crystal  space group  case  method  remark  result
monoclinic gallium oxide  -  Hf_Ga–V_Ga, on the Ga site with 4 O neighbours at a mean 1.84 Å and the Ga site with 4 O neighbours at a mean 1.84 Å, net spin 2 μB at charge 0 and 1 μB at charge -1  HISS + one-dimensional multiphonon theory with HSE06 coupling  it has rearranged away from the named sites; one charge is never the lowest (negative U); the host also self-traps holes; from an extrapolated curve; other routes probably dominate; such values missed their lab check badly, and real capture can be far faster  direct MPE hole capture cross section at room temperature (initial charge -1) 1.4e-16 cm²
tetragonal SrTiO3  I4/mcm  Pt on Ti's site, net spin 0 μB at charge 0 and 1 μB at charge -1  HSE06 + one-dimensional multiphonon theory  depends on the cell's size; may include a distortion of the host itself; other routes probably dominate; such values missed their lab check badly, and real capture can be far faster  direct MPE hole capture cross section at room temperature (initial charge -1) 3.8e-22 cm²; direct MPE hole capture cross section at 150 K (initial charge -1) 3.2e-23 cm²; direct MPE hole capture cross section at 450 K (initial charge -1) 4.2e-21 cm²; hole trapping coefficient at room temperature via direct multiphonon emission, trap charge state -1 prior to capture 2.5e-15 cm³/s; apparent activation energy Eσ for hole capture at charge -1, from the cross-section near 300 K 0.14 eV
ferroelectric orthorhombic hafnium oxide  -  point defect N_O, on the O site with 3 Hf neighbours at a mean 2.10 Å, net spin 0 μB at charge +1 and 1 μB at charge 0  HISS + one-dimensional multiphonon theory with HSE06 coupling  a lower electronic state was found; the carrier changes its orbital on the way; one vibration describes it poorly; such values missed their lab check badly, and real capture can be far faster  direct MPE hole capture cross section at room temperature (initial charge 0) 5.6e-15 cm²
4H-silicon carbide  -  O_C–Sc_Si, on the hexagonal site of C and the quasi-cubic site of Si, net spin 0 μB at charge +1 and 1 μB at charge 0  HSE06 + one-dimensional multiphonon theory  the carrier changes its orbital on the way; such values missed their lab check badly, and real capture can be far faster  direct MPE hole capture cross section at room temperature (initial charge 0) 3e-22 cm²; direct MPE hole capture cross section at 150 K (initial charge 0) 8.7e-23 cm²; direct MPE hole capture cross section at 450 K (initial charge 0) 1.4e-21 cm²; hole trapping coefficient at room temperature via direct multiphonon emission, trap charge state 0 prior to capture 2.8e-15 cm³/s; apparent activation energy Eσ for hole capture at charge 0, from the cross-section near 300 K 0.08 eV
β-silicon nitride  P63/m  Al_Si–Si_N, on the N site with 3 Si neighbours at a mean 1.73 Å, net spin 1 μB at charge +3 and 0 μB at charge +2, in a metastable form at charge +3  DD-r2SCAN + one-dimensional multiphonon theory with HSE06 coupling  it has rearranged away from the named sites; one charge is never the lowest (negative U); the repulsion is overstated; such values missed their lab check badly, and real capture can be far faster  direct MPE hole capture cross section at room temperature (initial charge +2) 2.7e-24 cm²
silicon  -  C_Si–Na_i, net spin 0 μB at charge +1 and 1 μB at charge 0  DD-r2SCAN + one-dimensional multiphonon theory with HSE06 coupling  a lower electronic state was found; one charge is never the lowest (negative U); the pair isn't bound at some charges; one vibration describes it poorly; from an extrapolated curve; other routes probably dominate; such values missed their lab check badly, and real capture can be far faster  direct multiphonon electron capture cross-section at room temperature, charge state +1 7.7e-17 cm²
gallium nitride  -  F_N–Mn_Ga, net spin 4 μB at charge +2 and 5 μB at charge +1  r2SCAN + one-dimensional multiphonon theory with HSE06 coupling  such values missed their lab check badly, and real capture can be far faster  direct MPE hole capture cross section at room temperature (initial charge +1) 1.6e-18 cm²
IGZO  P2/m  Zn_Ga–V_Ga, with its cations ordered, net spin 0 μB at charge -2 and 1 μB at charge -3, in a metastable form at charge -2  DD-r2SCAN + one-dimensional multiphonon theory with HSE06 coupling  one charge is never the lowest (negative U); may be a broken-symmetry spin state; the pair isn't bound at some charges; the carrier changes its orbital on the way; from an extrapolated curve; such values missed their lab check badly, and real capture can be far faster  direct MPE hole capture cross section at room temperature (initial charge -3) 2.8e-15 cm²
boron nitride  F-43m  point defect C_B, net spin 1 μB at charge 0 and 0 μB at charge -1  r2SCAN + one-dimensional multiphonon theory with HSE06 coupling  one charge is never the lowest (negative U); from an extrapolated curve; other routes probably dominate; such values missed their lab check badly, and real capture can be far faster  direct MPE hole capture cross section at room temperature (initial charge -1) 2.3e-16 cm²
gallium arsenide  -  point defect Ta_i, net spin 2 μB at charge +1 and 1 μB at charge 0  HISS + one-dimensional multiphonon theory with HSE06 coupling  other routes probably dominate; depends on where the coupling is taken; such values missed their lab check badly, and real capture can be far faster  direct multiphonon electron capture cross-section at room temperature, charge state +1 3.3e-17 cm²
sapphire (alumina)  -  point defect N_O, net spin 0 μB at charge +1 and 1 μB at charge 0  HISS + one-dimensional multiphonon theory with HSE06 coupling  the spin is unsure; a lower electronic state was found; one vibration describes it poorly; from an extrapolated curve; other routes probably dominate; such values missed their lab check badly, and real capture can be far faster  direct multiphonon electron capture cross-section at room temperature, charge state +1 1.5e-15 cm²
alpha-quartz silica  -  C_Si–F_O, net spin 1 μB at charge 0 and 0 μB at charge -1, in a metastable form at charge -1  DD-r2SCAN + one-dimensional multiphonon theory with HSE06 coupling  it has rearranged away from the named sites; such values missed their lab check badly, and real capture can be far faster  direct multiphonon electron capture cross-section at room temperature, charge state 0 6.3e-14 cm²
anatase titanium dioxide  I41/amd  point defect Fe_Ti, net spin 5 μB at charge -1 and 4 μB at charge -2  r2SCAN + one-dimensional multiphonon theory with HSE06 coupling  one charge would lose its carrier to a band; depends on the cell's size; such values missed their lab check badly, and real capture can be far faster  direct multiphonon electron capture cross-section at room temperature, charge state -1 1.4e-18 cm²
zinc-blende Si0.5Ge0.5  -  V_Ge–H_i, an ordered alloy, net spin 1 μB at charge 0 and 0 μB at charge -1  r2SCAN + one-dimensional multiphonon theory with HSE06 coupling  the same atoms are lower as another defect; the spin is unsure; a lower electronic state was found; the carrier changes its orbital on the way; from an extrapolated curve; such values missed their lab check badly, and real capture can be far faster  direct multiphonon electron capture cross-section at room temperature, charge state 0 9.6e-16 cm²
monoclinic ZrO2  P21/c  Pt on Zr's site, net spin 0 μB at charge 0 and 1 μB at charge -1  r2SCAN + one-dimensional multiphonon theory with HSE06 coupling  one charge is never the lowest (negative U); the host also self-traps holes; other routes probably dominate; depends on where the coupling is taken; such values missed their lab check badly, and real capture can be far faster  direct MPE hole capture cross section at room temperature (initial charge -1) 6.6e-19 cm²
ordered Hf0.5Zr0.5O2  Pc  point defect Ge_Hf, net spin 0 μB at charge 0 and 1 μB at charge -1  r2SCAN + one-dimensional multiphonon theory with HSE06 coupling  one charge is never the lowest (negative U); one vibration describes it poorly; from an extrapolated curve; such values missed their lab check badly, and real capture can be far faster  direct multiphonon electron capture cross-section at room temperature, charge state 0 1.7e-16 cm²
wurtzite AlN  P63mc  Hf on Al's site next to a vacancy of N, net spin 1 μB at charge -1 and 0 μB at charge -2  r2SCAN + one-dimensional multiphonon theory with HSE06 coupling  other routes probably dominate; such values missed their lab check badly, and real capture can be far faster  direct multiphonon electron capture cross-section at room temperature, charge state -1 4.1e-21 cm²
germanium  -  C_Ge–C_Ge, net spin 0 μB at charge -2 and 1 μB at charge -3, in a metastable form at charge -2  r2SCAN + one-dimensional multiphonon theory with HSE06 coupling  a lower electronic state was found; the pair isn't bound at some charges; such values missed their lab check badly, and real capture can be far faster  direct multiphonon electron capture cross-section at room temperature, charge state -2 2e-17 cm²
zinc-blende ZnS  -  point defect H_i, net spin 1 μB at charge 0 and 0 μB at charge -1  HSE06 + one-dimensional multiphonon theory  one charge is never the lowest (negative U); from an extrapolated curve; other routes probably dominate; such values missed their lab check badly, and real capture can be far faster  direct MPE hole capture cross section at room temperature (initial charge -1) 6e-19 cm²; direct MPE hole capture cross section at 150 K (initial charge -1) 2.6e-20 cm²; direct MPE hole capture cross section at 450 K (initial charge -1) 5.4e-18 cm²; hole trapping coefficient at room temperature via direct multiphonon emission, trap charge state -1 prior to capture 6.9e-12 cm³/s; apparent activation energy Eσ for hole capture at charge -1, from the cross-section near 300 K 0.14 eV
cubic scandium oxide  -  point defect H_i, net spin 1 μB at charge 0 and 0 μB at charge -1  r2SCAN + one-dimensional multiphonon theory with HSE06 coupling  one charge is never the lowest (negative U); such values missed their lab check badly, and real capture can be far faster  direct multiphonon electron capture cross-section at room temperature, charge state 0 7.5e-21 cm²
zinc oxide  -  point defect Se_O, net spin 1 μB at charge +1 and 0 μB at charge 0  HSE06 + one-dimensional multiphonon theory  from an extrapolated curve; such values missed their lab check badly, and real capture can be far faster  direct MPE hole capture cross section at room temperature (initial charge 0) 2.5e-15 cm²; direct MPE hole capture cross section at 150 K (initial charge 0) 3.6e-15 cm²; direct MPE hole capture cross section at 450 K (initial charge 0) 1.9e-15 cm²; hole trapping coefficient at room temperature via direct multiphonon emission, trap charge state 0 prior to capture 2.2e-08 cm³/s; apparent activation energy Eσ for hole capture at charge 0, from the cross-section near 300 K -0.01 eV
zircon-type hafnium silicate  -  point defect Ti_Hf, net spin 1 μB at charge -1 and 2 μB at charge -2  DD-r2SCAN + one-dimensional multiphonon theory with HSE06 coupling  the carrier changes its orbital on the way; from an extrapolated curve; the repulsion is overstated; such values missed their lab check badly, and real capture can be far faster  direct multiphonon electron capture cross-section at room temperature, charge state -1 1.1e-19 cm²
argutite (germanium dioxide)  -  point defect W_Ge, net spin 1 μB at charge +1 and 2 μB at charge 0  r2SCAN + one-dimensional multiphonon theory with HSE06 coupling  one charge would lose its carrier to a band; other routes probably dominate; depends on where the coupling is taken; such values missed their lab check badly, and real capture can be far faster  direct multiphonon electron capture cross-section at room temperature, charge state +1 2.3e-22 cm²
hexagonal lanthanum oxide  P-3m1  point defect Cu_La, net spin 1 μB at charge -1 and 0 μB at charge -2  HSE06 + one-dimensional multiphonon theory  it has rearranged away from the named sites; one vibration describes it poorly; such values missed their lab check badly, and real capture can be far faster  direct multiphonon electron capture cross-section at room temperature, charge state -1 1.7e-18 cm²; direct multiphonon electron capture cross-section at 150 K, charge state -1 3.3e-19 cm²; direct multiphonon electron capture cross-section at 450 K, charge state -1 4.2e-18 cm²; direct multiphonon electron capture coefficient at room temperature for the defect in charge state -1 1.9e-11 cm³/s; apparent activation energy for thermally activated electron capture, from σn(T) near 300 K, capture at charge -1 0.06 eV
rhombohedral perovskite lanthanum aluminate  -  point defect Sb_Al, net spin 1 μB at charge +1 and 0 μB at charge 0  DD-r2SCAN + one-dimensional multiphonon theory with HSE06 coupling  one charge is never the lowest (negative U); other routes probably dominate; such values missed their lab check badly, and real capture can be far faster  direct multiphonon electron capture cross-section at room temperature, charge state +1 2.3e-17 cm²
bixbyite indium oxide  -  V_In–V_O, on the In site with 6 O neighbours at a mean 2.19 Å, net spin 1 μB at charge 0 and 0 μB at charge -1  HSE06 + one-dimensional multiphonon theory  one charge is never the lowest (negative U); other routes probably dominate; such values missed their lab check badly, and real capture can be far faster  direct multiphonon electron capture cross-section at room temperature, charge state 0 4.3e-17 cm²; direct multiphonon electron capture cross-section at 150 K, charge state 0 7.3e-17 cm²; direct multiphonon electron capture cross-section at 450 K, charge state 0 3e-17 cm²; direct multiphonon electron capture coefficient at room temperature for the defect in charge state 0 1.1e-09 cm³/s; apparent activation energy for thermally activated electron capture, from σn(T) near 300 K, capture at charge 0 -0.02 eV